Within transition-state theory on r2SCAN on r2SCAN+rVV10 geometries, one H2O molecule in low-density a-SiO2 (remark: not checked against measurements; the glass is a bond-switching model; may hold only below about 10^5 Pa; uncertain by an order of magnitude or more; a real film may be far more permeable; in some cells what the saddle joins is unconfirmed, or a lower path may be missing, or the top is approximate, as no saddle converged, or one of the path's saddles is unconfirmed, so the barrier may be too low) is found to have a log10 of the permeability in mol/(m s Pa) (dilute gas, 25 °C, median over 5 cells) of -12.6. Ti interstitial in a-Ta50Si20N30 (inserted into the largest voids, then relaxed, average over sites) was studied in RPBE on r2SCAN geometries (remark: not checked against measurements; a learned potential made the glass), where its solution energy (against bulk Ti) equals -0.97 eV. A Cl atom (in C2H6ClSi; bonded to Si) of reacted SiMe2Cl2 (split into C2H6ClSi (on O) and Cl (with no bond to the surface)) on amorphous Al2O3 with 7.2 OH groups/nm² (θ = 0.90 nm⁻²) was studied in r2SCAN on r2SCAN+rVV10 geometries (remark: one small patch, and a learned potential made the glass; the surface is metastable, as it has a lower form; other products may be lower), where its Bader charge of Cl (ground state) equals -0.77 e, its Bader charge of Cl (with the core hole, counting its charge) equals 0.04 e and its adsorbate's gain of Bader electrons with the core hole (which overstates the charge transfer) equals 0.09. CCHCCHCO* on Ir(111) was studied in RPBE//rev-vdW-DF2 (remark: the same calculation in rev-vdW-DF2 missed its lab check), where its formation energy (against CH4(g), H2O(g) and H2(g)) equals 7.36 eV. gaseous FeF(CO) (name: carbonylfluoroiron) was studied in B2GP-PLYP-D3(BJ)//ωB97X-D3(BJ) (remark: not checked against measurements; spin-contaminated; not a one-electron transition, so may not be a spectrum's first strong band), where its vertical ionization energy equals 8.99 eV. gallium-doped wurtzite Al0.75Sc0.25N (8.33% of cation sites) ((0001) film, biaxial strain ε = +3%, one quasi-random cation arrangement in an Al32Sc12Ga4N48 cell) was studied in r2SCAN+rVV10, where its volume per cation site equals 23.18 Å³, its c/a ratio equals 1.463, its mean internal parameter u equals 0.4054 and its mean in-plane stress (positive if tensile) equals 9.1 GPa. Within DFT-PBEsol, a Co adatom on bare MgO(100) (remark: the same calculation in r2SCAN+rVV10 missed its lab check on metal adatoms) is found to have an adsorption energy from the free atom (negative if bound) of -1.555 eV. The etch step ClF3(g) → ClF (near the surface, with no covalent bond to it) + F (on 1 Hf) + F (on 1 O) (ClF3 breaking its Cl-F bond) on bare amorphous HfO2 (1.19 nm² cell) was studied in rev-vdW-DF2//r2SCAN+rVV10 (remark: not checked against measurements; one patch of a glass that a learned potential made), where its reaction energy (from the separated reactants to the product) equals -2.00 eV. Silver as a solute on the (111) face of Ni (space group Fm-3m) (close-packed B step (triangular riser) of the non-reconstructed (332) vicinal face, 11.3 Å terrace width, Ag line density 1 per 7.3 Å of step, reference state: Ag dopant in a topmost-layer Ni site midway across the terrace) was studied in RPBE on rescaled PBEsol geometries (remark: not checked against measurements), where its site energy (in place of a step-edge Ni atom) equals -0.39 eV, its site energy (in place of a top-layer Ni atom at the step's foot) equals 0.68 eV, its site energy (attached to the step as an adatom, with the extra Ni atom at the bulk's energy) equals -0.37 eV and its site energy (as an adatom on the terrace, with the extra Ni atom at the bulk's energy) equals -0.01 eV. Within transition-state theory on rev-vdW-DF2//r2SCAN+rVV10, the reaction Mo(NtBu)2(NMe2)2 → Mo(NtBu)2(NMe2)* + NMe2* (Mo(NtBu)2(NMe2)2 = bis(tert-butylimido)bis(dimethylamido)molybdenum) at a full inhibitor layer of trimethoxy(propyl)silane (bound by Si(nPr)(OMe)3 → SiC5H13O2* + CH3O*; 1.7 per nm²) on pristine TiN(100) (10 Pa gas pressure, 1.78 nm² cell) (remark: not checked against measurements; a product has no bond to the surface, and might desorb; its electronic state is in doubt; the product can fall back, so it assumes a further step that takes 1 s; with estimated vibrations) is found to have a log10 of the net rate per site in s⁻¹, ignoring competing reactions (150 °C) of -28.3, a log10 of the net rate per site in s⁻¹, ignoring competing reactions (250 °C) of -24.5 and a log10 of the net rate per site in s⁻¹, ignoring competing reactions (350 °C) of -23.1. Ru(dmpd)2 adsorbed on Ru(0001) precovered with 7.5 NH per nm² (1.59 nm² cell, dmpd: 2,4-dimethylpentadienyl) was studied in optB88-vdW//rev-vdW-DF2 (remark: the same calculation in rev-vdW-DF2 missed its lab check on clean surfaces; it binds differently on the clean surface), where its change in adsorption energy from the clean surface (positive if weaker) equals 0.64 eV. Within DFT-r2SCAN, a Zn atom (bonded to 4 O; 2.98 Å from the defect) at an O vacancy (charge 0; the missing O was bonded to 1 In, 1 Ga and 1 Zn; nearest metals Ga at 1.4 Å, Zn at 1.8 Å, In at 2.2 Å, Zn at 3.0 Å and In at 3.5 Å) in low-density amorphous InGaZnO4 (5.24 g/cm³) (remark: not checked against measurements; a learned potential made the glass; with the core hole its sign may differ) is found to have an initial-state Zn 1s binding-energy shift (relative to its element's mean in the defect-free film) of 0.29 eV and an initial-state Zn 1s binding-energy shift (relative to the same atom without the defect) of -0.11 eV.